[LAK ΔSCF on r²SCAN geometries] underdense amorphous InGaZnO4 of density 5.53 g/cm³, In atom (neighbours O at 2.06, 2.09, 2.30, 2.35 and 2.38 Å; H at 1.92 Å; nearest metal Zn at 3.14 Å; 1.92 Å from the defect) at an O vacancy holding two H (charge +2; as one H on metal and a hydroxyl; the missing O was bonded to 2 In and 1 Zn; nearest metals In at 2.1 Å, In at 2.1 Å, Zn at 2.6 Å, Zn at 3.6 Å and Zn at 3.6 Å) (remark: not checked against measurements; a learned potential made the glass; without the cell's charged background, about 0.2 eV higher per unit of positive charge): core-level In 3d binding-energy shift (relative to its element's mean in the defect-free film) = 0.20 eV
[LAK ΔSCF on r²SCAN geometries] amorphous In-Ga-Zn-O (In:Ga:Zn = 4:2:3), In atom (neighbours O at 2.13, 2.14, 2.15, 2.24, 2.25 and 2.41 Å; nearest metal Ga at 3.04 Å), quenched, defect-free, sample ID 6 (remark: not checked against measurements; a learned potential made the glass): core-level In 3d binding-energy shift (relative to its element's mean in the defect-free film) = 0.34 eV
[PBEsol ΔSCF on r²SCAN geometries] bixbyite In2O3 [Ia-3], Al on In's site, charge 0, on the In site with 6 O at 2.18 Å, atom: In with 6 O at 2.17 to 2.20 Å, 5.1 Å from the defect (remark: such values missed their lab check, which had only other elements): core-level In 3d binding-energy shift (relative to the same site in the perfect crystal) = 0.04 eV, core-level In 3d binding-energy shift (relative to the mean over In's sites in the perfect crystal) = 0.00 eV
[LAK ΔSCF on r²SCAN geometries] amorphous In-Ga-Zn-O (In:Ga:Zn = 3:1:2), In atom (with a share of the trapped electrons; neighbours O at 2.11, 2.18 and 2.29 Å; nearest metal Zn at 2.67 Å; 4.36 Å from the defect) at interstitial H (charge -1; as a hydroxyl; nearest metals Ga at 2.3 Å, In at 2.7 Å, In at 2.7 Å, Zn at 3.1 Å and In at 3.2 Å) (remark: not checked against measurements; a learned potential made the glass; metals trap two of the electrons, and in HSE06 such forms are almost never as stable as charge +1; includes a lasting rearrangement of the glass; without the cell's charged background, about 0.2 eV higher per unit of positive charge): core-level In 3d binding-energy shift (relative to its element's mean in the defect-free film) = -0.30 eV
[LAK ΔSCF on r²SCAN geometries] In-Zn-O in the amorphous phase (In:Zn at. ratio 1:3), In atom (neighbours O at 2.12, 2.16, 2.22, 2.23, 2.32 and 2.40 Å; nearest metal Zn at 3.01 Å), quenched, defect-free, sample ID 1 (remark: not checked against measurements; a learned potential made the glass): core-level In 3d binding-energy shift (relative to its element's mean in the defect-free film) = 0.27 eV
[r²SCAN ΔSCF] amorphous In-Ga-Zn oxide (In:Ga:Zn = 2:1:1), In atom (with a share of the trapped electrons; neighbours O at 2.12, 2.25, 2.26 and 2.30 Å; nearest metal Zn at 2.90 Å; 2.6 Å from the defect) at interstitial H (charge -1; as a hydroxyl; nearest metals In at 2.6 Å, Zn at 2.6 Å, In at 2.6 Å, In at 2.6 Å and Zn at 2.7 Å) (remark: not checked against measurements; a learned potential made the glass; it may ionize in a larger cell; metals trap two of the electrons, and in HSE06 such forms are almost never as stable as charge +1; without the cell's charged background, about 0.2 eV higher per unit of positive charge): core-level In 3d binding-energy shift (relative to its element's mean in the defect-free film) = -0.73 eV
[r²SCAN ΔSCF] In-Ga-O in the amorphous phase (In:Ga at. ratio 3:1), In atom (neighbours O at 2.13, 2.14, 2.16 and 2.18 Å; H at 1.77 Å; nearest metal In at 3.18 Å; 1.77 Å from the defect) at interstitial H (charge -1; as H on metal; nearest metals In at 1.8 Å, In at 2.0 Å, Ga at 3.3 Å, Ga at 3.4 Å and Ga at 3.5 Å) (remark: not checked against measurements; a learned potential made the glass; usually not the lowest form at this charge; includes a lasting rearrangement of the glass; without the cell's charged background, about 0.2 eV higher per unit of positive charge): core-level In 3d binding-energy shift (relative to its element's mean in the defect-free film) = -0.09 eV